DFT results

## InBiSb₂S₃Te₃ [Pm]
r2SCAN+D3(BJ) results
effective mass of electrons: 0.23 mₑ

## alpha-PbO2-type SnO₂
WC results
effective mass of electrons: 0.17 mₑ
observed: SnO2 (P42/mnm): electron mass 0.3 m_e (density-of-states)